Computed values

## As substituting for Si at the metastable form of the coincidence interface of Si-terminated NiSi2(111) with N-terminated TiN(111), substitutional solute on the Si sublattice at 1.9 Å from the interfacial plane, 0.88 nm² per solute, 7:12 supercell matching, rotation 10.9°, in-plane strain in TiN of -2.8% and -2.8%
r²SCAN results
remark: not checked against measurements; an idealized interface, with no sites tried inside the TiN; the clean interface may be only metastable
segregation energy relative to a substitutional site in bulk NiSi2 (negative = favorable segregation): -0.33 eV